Formula; Case; Method; Remark; ΔG°(25 °C) [kJ/mol]
aqueous conversion of [NbO2(OH)3]²⁻ (distorted trigonal bipyramidal, singlet) to [NbO(OH)5]²⁻ (octahedral, singlet); water in the balanced reaction taken as liquid; ωB97M-V/SMD//B3LYP-D4 with no outer waters; not checked against measurements; 5.5
aqueous conversion of [Cu(C2H4N4)(OH)] (linear, singlet, ligand bound by 1 ring N, protonated at ring N) to [Cu(C2H3N4)(H2O)] (linear, singlet, ligand bound by 1 ring N); "balanced by liquid water; ligand, in any protonation state: 3-amino-1,2,4-triazole"; LC-ωPBE-D3(BJ)/SMD//B3LYP-D4 with no outer waters; not checked against measurements; 20.4
the aqueous conversion of [Ga(C6H5O7)(H2O)3] (octahedral, singlet, ligand bound by 1 alcohol O and 2 carboxyl O, protonated at carboxyl O) to [Ga(C6H6O7)(OH)(H2O)] (trigonal bipyramidal, singlet, ligand bound by 1 alcohol OH and 2 carboxyl O, protonated at carboxyl O and coordinated alcohol O); "balanced by liquid water; ligand, in any protonation state: citrate"; ωB97M-V/SMD//B3LYP-D4 with no outer waters; not checked against measurements; 20.4
aqueous conversion of [Cd(SO4)(H2O)5] (octahedral, singlet, ligand bound by 1 sulfuryl O) to [Cd(SO4)(H2O)4] (trigonal bipyramidal, singlet, ligand bound by 1 sulfuryl O); "balanced by liquid water; ligand, in any protonation state: sulfate"; LC-ωPBE-D3(BJ)/SMD//B3LYP-D4 with no outer waters; not checked against measurements; 10.1
aqueous conversion of [Fe(OH)3(H2O)3] (distorted octahedral, sextet) to [Fe(OH)3(H2O)2] (trigonal bipyramidal, sextet); water in the balanced reaction taken as liquid; ωB97M-V/SMD//B3LYP-D4 with no outer waters; not checked against measurements; -10.3
aqueous conversion of [CrF3(H2O)]⁻ (square planar, quintet) to [CrF3(H2O)2]⁻ (square pyramidal, quintet); water in the balanced reaction taken as liquid; ωB97M-V/SMD//B3LYP-D4 with no outer waters; not checked against measurements; 4.2
the aqueous conversion of [Co(C2H4NO2)(H2O)4]⁺ (octahedral, quartet, ligand bound by 1 O on N and 1 carbonyl O, protonated at amide N) to [Co(C2H4NO2)(H2O)5]⁺ (octahedral, quartet, ligand bound by 1 O on N, protonated at amide N); "balanced by liquid water; ligand, in any protonation state: acetohydroxamate"; LC-ωPBE-D3(BJ)/SMD//B3LYP-D4 with no outer waters; not checked against measurements; 29.4
the aqueous conversion of [Ga(C4H3O6)(H2O)3] (octahedral, singlet, ligand bound by 1 alcohol O and 2 carboxyl O, protonated at alcohol O) to [Ga(C4H4O6)(OH)(H2O)3] (octahedral, singlet, ligand bound by 1 alcohol O and 1 carboxyl O, protonated at alcohol O and carboxyl O); "balanced by liquid water; ligand, in any protonation state: L-tartrate"; PBE0-D3(BJ)/SMD//B3LYP-D4 with no outer waters; not checked against measurements; 6.4
aqueous conversion of [MoO3(H3SiO4)2(H2O)]²⁻ (distorted octahedral, singlet, ligand bound by 2 O, protonated at O ×6) to [MoO3(H3SiO4)2]²⁻ (trigonal bipyramidal, singlet, ligand bound by 2 O, protonated at O ×6); "balanced by liquid water; ligand, in any protonation state: silicate"; PBE0-D3(BJ)/SMD//B3LYP-D4 with no outer waters; not checked against measurements; -7.8
aqueous conversion of [MoCl3(OH)2(H2O)]⁻ (octahedral, triplet) to [MoOCl3(H2O)2]⁻ (octahedral, singlet); water in the balanced reaction taken as liquid; r²SCAN-D4/SMD//B3LYP-D4 with no outer waters; not checked against measurements; 43.1
aqueous conversion of [Ru(C2H4NO2)(H2O)4]²⁺ (octahedral, doublet, ligand bound by 1 amine N and 1 carboxyl O) to [Ru(C2H5NO2)(OH)(H2O)4]²⁺ (octahedral, doublet, ligand bound by 1 carboxyl O, protonated at amine N); "balanced by liquid water; ligand, in any protonation state: glycinate"; ωB97M-V/SMD//B3LYP-D4 with no outer waters; not checked against measurements; 24.0
[ZrF(OH)3(H2O)2](aq) (distorted Oh, singlet) → [ZrF(OH)3(H2O)](aq) (TBP, singlet); water in the balanced reaction taken as liquid; LC-ωPBE-D3(BJ)/SMD//B3LYP-D4 with no outer waters; not checked against measurements; 11.5
aqueous conversion of [TeF(OH)3(H2O)] (square pyramidal, singlet) to [TeF(OH)3(H2O)2] (octahedral, singlet); water in the balanced reaction taken as liquid; ωB97M-V/SMD//B3LYP-D4 with 12 explicit outer waters and a learned potential's vibrations; "not checked against measurements; unsure by about 10 kJ/mol"; 21.0
aqueous conversion of [Y(HO2)2(OH)(H2O)3] (distorted dodecahedral, singlet, ligand bound by 2 O and 2 OH, protonated at coordinated O ×2) to [Y(HO2)2(OH)(H2O)4] (dodecahedral, singlet, ligand bound by 2 O and 1 OH, protonated at O and coordinated O); "balanced by liquid water; ligand, in any protonation state: peroxide"; ωB97M-V/SMD//B3LYP-D4 with no outer waters; not checked against measurements; 15.3
the aqueous conversion of [Ta(NO2)(OH)4(H2O)] (distorted octahedral, singlet, ligand bound by 1 O) to [Ta(NO2)(OH)4(H2O)] (pentagonal bipyramidal, singlet, ligand bound by 2 O); ligand, in any protonation state: nitrite; r²SCAN-D4/SMD//B3LYP-D4 with no outer waters; not checked against measurements; 2.9
aqueous conversion of [In(C4H5O6)(H2O)5]²⁺ (octahedral, singlet, ligand bound by 1 carboxyl O, protonated at alcohol O ×2 and carboxyl O) to [In(C4H5O6)(H2O)4]²⁺ (octahedral, singlet, ligand bound by 1 alcohol OH and 1 carboxyl O, protonated at alcohol O, carboxyl O and coordinated alcohol O); "balanced by liquid water; ligand, in any protonation state: L-tartrate"; LC-ωPBE-D3(BJ)/SMD//B3LYP-D4 with no outer waters; not checked against measurements; -4.0